Crystal	System	Functional	Remark	⁷¹Ga C_Q [MHz]
amorphous InGaZnO4 with a low mass density of 5.24 g cm⁻³	Ga atom (bonded to 4 O; 2.62 Å from the defect) at interstitial H (charge -1; as a hydroxyl; nearest metals Zn at 2.4 Å, Zn at 2.4 Å, Ga at 2.6 Å, In at 2.9 Å and In at 3.5 Å)	LAK on r2SCAN geometries	such values missed their lab check; a learned potential made the glass; it may ionize in a larger cell; metals trap two of the electrons, and in HSE06 such forms are almost never as stable as charge +1	11.3